Formula & Symmetry & System & Theory & Calculated band gap Eg [eV] \\
\hline
Cd1 Mg2 Te4 Zn1 & Pm, no. 6 & +1.2% (001) biaxial strain & hybrid DFT (HSE06) & 2.28 \\